{"compound": "tetragonal lead titanate", "space_group": "#99", "method": "r²SCAN", "bulk modulus B [GPa]": 73, "expt.": "bulk modulus = 82.4 GPa (tetragonal perovskite, powder, 298 K, Birch-Murnaghan fit, K0' fixed at 4, diamond-anvil X-ray diffraction)"}
{"compound": "Ga8As7N", "space_group": "F-43m", "method": "r²SCAN", "solar absorptance of an opaque sample [%]": 68, "visible transmittance T_vis at a film thickness of 10 nm [%]": 57, "average interband ε₂ between 800 and 2500 nm": 2.0}
{"compound": "trigonal YGdRb2O4", "space_group": "#164", "method": "HSE", "computed band gap [eV]": 5.20}
{"compound": "monoclinic TaTlSBr4", "space_group": "#5", "method": "r²SCAN+rVV10", "electron density-of-states effective mass [m0]": 5.0, "CB effective density of states at 300 K [cm^-3]": 2.8e+20, "energy separation between the two lowest conduction bands [eV]": 0.37, "effective hole mass [m0]": 2.0, "effective hole mass for density of states calculations [m0]": 3.1, "effective density of states in the valence band at 300 K [cm^-3]": 1.4e+20}
{"compound": "tetragonal strontium peroxide (SrO2)", "space_group": "#139", "method": "r²SCAN", "stiffness matrix element C11 [GPa]": 178, "stiffness matrix element C12 [GPa]": 68.3, "stiffness matrix element C13 [GPa]": 41.6, "stiffness matrix element C33 [GPa]": 135, "stiffness matrix element C44 [GPa]": 36.0, "stiffness matrix element C66 [GPa]": 67.9}
{"compound": "In2TeSe", "space_group": "P4mm", "method": "r²SCAN+rVV10", "G-modulus [GPa]": 14.7, "Young's modulus [GPa]": 39.6, "Poisson's ratio": 0.34, "ρ_calc [g cm⁻³]": 6.58, "incompressibility K [GPa]": 35.7, "Ranganathan–Ostoja-Starzewski anisotropy index": 1.6}
{"compound": "Cu2B2Se3S", "space_group": "C2", "method": "r²SCAN", "me* along c [m0]": 0.37, "electron mass parallel to the b-axis [m0]": 0.38, "electron effective mass perpendicular to the bc plane [m0]": 0.72}
{"compound": "tetragonal CuAgF3", "space_group": "#139", "method": "r²SCAN", "effective density of states in the valence band at 300 K [cm^-3]": 1.3e+20, "energy separation to the next valence band of the same spin [eV]": 1.33, "energy offset to the valence-band maximum of the other spin channel [eV]": 0.24}
{"compound": "rock-salt lithium hydride", "method": "r²SCAN", "CBM effective mass [m0]": 0.31}
{"compound": "cubic Pd2YCa", "space_group": "#225", "method": "r²SCAN", "bulk modulus B [GPa]": 79}
{"compound": "cubic GaCuNiTi", "space_group": "#216", "method": "r²SCAN", "stiffness matrix element C11 [GPa]": 197, "stiffness matrix element C12 [GPa]": 155, "stiffness matrix element C44 [GPa]": 107}
{"compound": "monoclinic Zr2UScN4", "space_group": "#10", "method": "r²SCAN", "modulus of the U atomic spin moment with SO coupling [μB]": 1.00}
{"compound": "FeCoB2", "space_group": "Pmc21", "method": "r²SCAN", "G-modulus [GPa]": 155, "Young's modulus [GPa]": 392, "Poisson's ratio": 0.27, "ρ_calc [g cm⁻³]": 7.27, "incompressibility K [GPa]": 276, "Ranganathan–Ostoja-Starzewski anisotropy index": 0.29}
{"compound": "IrPTe", "space_group": "Pbca", "method": "r²SCAN", "electron occupation of the 5p subshell per tellurium atom": 4.0, "occupied Te 5p band centre relative to the VBM [eV]": -3.98}
{"compound": "tetragonal CuNi9Sc2", "space_group": "#123", "method": "r²SCAN", "formation energy [eV atom⁻¹]": -0.21}
{"compound": "monoclinic Ca4CmO(BO3)3", "space_group": "#8", "method": "r²SCAN", "absolute local spin moment on curium including SOC [μB]": 6.14}